First-principles data

compound; space group; theory; result
intermetallic Ni5Zn3; Cmmm, #65; DFT (r2SCAN); "unscreened plasma energy of free electrons 4.49 eV; least unscreened plasma energy over polarisations 3.99 eV; lowest plasmon 11.36 eV; plasmonic quality −ε1/ε2 at 633 nm 0.54; sunlight absorbed by an opaque piece 34 %; daylight through a 10 nm film 27 %"
C5H16CdCl2O9P2; P-1, #2; r²SCAN+rVV10; "elastic constant (C24) 2.6 GPa; elastic constant (C25) 2.2 GPa; elastic constant (C26) 0.9 GPa; elastic constant (C34) -1.8 GPa; elastic constant (C35) 0.2 GPa; elastic constant (C36) 0.9 GPa"
cesium potassium titanium oxide Cs2K2TiO4; I-42m, #121; r²SCAN+rVV10; "quadrupole coupling size (K) 10.2 MHz; highest NQR line (K) 5.10 MHz; field gradient Vzz (Ti) 0.165 ×10²¹ V/m²; field gradient's asymmetry (Ti) 0.00; quadrupole coupling size (Ti) 0.987 MHz; highest NQR line (Ti) 0.211 MHz"
chromium titanium selenide CrTi2Se4; C2/m, #12; DFT (r2SCAN); "states at the Fermi level per eV per atom of its element (Cr 3d) 0.26; states at the Fermi level per eV per atom of its element (Ti 3d) 0.56; states at the Fermi level per eV per atom of its element (Se 4p) 0.057"